DFT results

According to DD-PBE0 on HSE06 geometries, Te on O's site in monoclinic HfO2 (space group P21/c) (charge -1, spin 1/2, on the O site with 3 Hf at a mean 2.08 Å, about C1 symmetry, nucleus: Te with 4 Hf at 2.58 to 2.91 Å and 4 O at 2.68 to 2.95 Å, part of the defect, 2.58 Å from the atom with the most spin) has a net spin within the atom's Voronoi cell of 0.011 electrons.
At the PBEsol on HSE06 geometries level, Si on C's site next to interstitial O in 4H-SiC (space group P63mc) (4H polytype, charge +1, spin 1/2, on the quasi-cubic site of C, about C1 symmetry, nucleus: Si with 1 O at 1.63 Å and 3 Si at 2.12 to 2.28 Å, part of the defect and with the most spin) (remark: this charge is never the stable one) shows a net spin within the atom's Voronoi cell of 0.295 electrons.
According to DD-PBE0 on HSE06 geometries, the (Au_{Si} + Ga_{Si}) complex in c-elemental silicon (charge 0, spin 1, about C3v symmetry, nucleus: Si with 3 Si at 2.34 to 2.37 Å and 1 Ga at 2.39 Å, 4.01 Å from the atom with the most spin, mean of 3 alike) (remark: the ground state is unsure) has a net spin within the atom's Voronoi cell of 0.028 electrons.
At the DD-PBE0 on HSE06 geometries level, the Sn_{La} defect in A-type lanthanum sesquioxide (charge -2, spin 1/2, about C1 symmetry, nucleus: La with 7 O at 2.34 to 3.05 Å, 3.67 Å from the atom with the most spin) (remark: this charge is never the stable one) shows a net spin within the atom's Voronoi cell of 0.048 electrons.
At the HSE06 level, Pt on Zr's site in monoclinic ZrO2 (space group P21/c) (charge +2, spin 1, about C1 symmetry, nucleus: Pt with 6 O at 1.93 to 1.98 Å, part of the defect, 1.96 Å from the atom with the most spin) (remark: a lower, rearranged state exists) shows a net spin within the atom's Voronoi cell of 0.541 electrons, a l = 1 component of the spin population in the atom's PAW sphere of 0.001 electrons and a d contribution to the site's PAW-sphere spin magnetisation of 0.535 electrons.
According to PBEsol on HSE06 geometries, the (Al_{Zr} + Ta_{Hf}) complex in hafnium zirconate (space group Pc) (polar orthorhombic phase, Hf and Zr in alternate (001) planes, charge +1, spin 1/2, about C1 symmetry, nucleus: Ta with 7 O at 1.93 to 2.22 Å, part of the defect, 3.25 Å from the atom with the most spin) (remark: a lower, rearranged state exists) has a net spin within the atom's Voronoi cell of -0.002 electrons.
At the PBEsol on HSE06 geometries level, the Bi_{Sn} defect in rutile tin(IV) oxide (charge 0, spin 1/2, about D2h symmetry, nucleus: Bi with 6 O at 2.16 to 2.18 Å, part of the defect and with the most spin) shows a net spin within the atom's Voronoi cell of 0.174 electrons.